Calculated properties

Rh substituting for Cd in chalcopyrite CdSnP2 in I-42d (1 in 8) was studied in DFT-HSE06, where its computed occupied-unoccupied gap equals 0.000 eV.

rhombohedral NiLi₂O₆I in R3, no. 146 was studied in DFT-HSE06, where its maximum spin magnetic moment on a single atom equals 1.248 μB.

A neutral O vacancy in BaIrPtO6 in P312 (27-atom cell, from the pure elements) was studied in SevenNet-0 (machine-learned potential), where its energy of formation equals 1.9 eV.

tetragonal CoWGe₂Si₂ in P4/mmm, no. 123 was studied in DFT-HSE06, where its E_f equals 0.1 eV/atom.

Within PET-OMat-S (machine-learned potential), hexagonal Ni₆ErYSi₄ in P6/mmm, no. 191 (remark: not the ground state) is found to have a volume per atom of 14 Å3/atom.

As(Ge) (next to 2 Ge and 6 Sc) in orthorhombic scandium digermanide in Cmcm, no. 63 (1 of 36 replaced) was studied in DFT (LDA) (remark: doubtful: it includes the strain energy of another functional's geometry), where its substitution energy E_sub equals -0.6 eV.

Within DFT-r2SCAN, hexagonal Pb₂BaBr₃I₃ in P6̄, no. 174 is found to have an average electron effective mass of 0.75 m0.

The (110) surface plane of monoclinic AlZnMg₃ in C2/m, no. 12 (8.4 Å thin film) was studied in r2SCAN+D3(BJ), where its density of states within about 0.2 eV of the Fermi energy equals 0.419 states/eV per atom.

Within PBEsol+DMFT, V(Ge)[0] in tetragonal Ni₂IrGe in P4/mmm, no. 123 (32 atoms/cell) is found to have a largest long-lived d-shell local moment in the paramagnetic state of 0.193 μB and a max. d-shell μ_inst of 1.043 μB.

Within DFT-PBEsol, Pb substituting for Al (4-fold site) in CaAgAl6 in P4/mmm (1 in 24) is found to have a density of states within about 0.4 eV of the Fermi energy of 0.286 states/eV per atom.

Within r2SCAN+SOC, the (101̄0) surface plane of hexagonal SnPd₂Y in P6₃/mmc, no. 194 (11.8 Å thin film) is found to have a work function φ of 3.5 eV.

Within DFT-r2SCAN, the (112̄0) surface plane of rhombohedral CrAgTe₂ in R3̄m, no. 166 (3.9 Å thin film) is found to have a ⟨dNN⟩ of 2.656 angstrom, a vertical distance between the film's topmost and bottommost nuclei of 2.319 angstrom and a minimum distance between any two atoms of 2.649 angstrom.

Within DFT-HSE06, the (001) surface plane of orthorhombic Nb₂B₃ in Cmcm, no. 63 (6.2 Å thin film) (remark: doubtful: it includes the strain energy of another functional's geometry) is found to have a surface energy γ of 3.4 J/m^2.

Within DFT-PBEsol, the (101̄0) surface plane of hexagonal Ni₃MnMg₂ in P6₃/mmc, no. 194 (12.7 Å thin film) is found to have a ⟨dNN⟩ of 2.481 angstrom, a vertical distance between the film's topmost and bottommost nuclei of 11.24 angstrom and a minimum distance between any two atoms of 2.305 angstrom.

Within DFT-PBEsol, orthorhombic aluminium arsenate in Cmmm, no. 65 is found to have a vt (polycrystal) of 5.351 km/s and a Debye temperature derived from elastic moduli of 847.1 K.

The (10-10) surface of GdPdSb in P63mc (7.9 Å film) was studied in DFT-PBEsol, where its ⟨dNN⟩ equals 2.756 angstrom, its vertical distance between the film's topmost and bottommost nuclei equals 6.644 angstrom and its minimum distance between any two atoms equals 2.627 angstrom.

Within DFT-PBEsol, monoclinic Ni₂LaMgAs₂ in C2/m, no. 12 is found to have a density of states within about 0.4 eV of the Fermi energy of 0.469 states/eV per atom.

V(Sb)[0] (site 2 of 3) in tetragonal Ga₇As₂Sb₅ in I4̄m2, no. 119 (28-site supercell, all Δμ = 0 relative to the elemental phases) was studied in PET-OMat-S (machine-learned potential), where its energy of formation equals 2.5 eV.

The (100) surface plane of triclinic Bi₂HgSn₂ in P1̄, no. 2 (4.4 Å thin film) was studied in DFT-r2SCAN (remark: doubtful: it includes the strain energy of another functional's geometry), where its surface energy γ equals 0.3 J/m^2.

cubic MnV₃ in Fm3̄m, no. 225 was studied in DFT-PBEsol, where its density of states within about 0.2 eV of the Fermi energy equals 1.005 states/eV per atom and its mean Fermi velocity ⟨vF⟩ equals 4.179 10⁵ m/s.

The (110) surface of MnNi2Zn in Fm-3m (8.0 Å film) was studied in DFT-HSE06, where its computed VBM–CBM gap equals 0.0 eV.

The (001) surface plane of monoclinic Ga₂In₂La₃ in C2/m, no. 12 (7.8 Å thin film) was studied in HISS (remark: doubtful: it includes the strain energy of another functional's geometry), where its surface energy γ equals 0.9 J/m^2.

Within DFT-r2SCAN, tetragonal Pd₂ScLa in P4/mmm, no. 123 is found to have a density of states within about 0.4 eV of the Fermi energy of 0.806 states/eV per atom.

The (11-20) surface of Zr2VC in P63/mmc (6.4 Å film) was studied in DFT-PBEsol, where its work function φ equals 3.0 eV.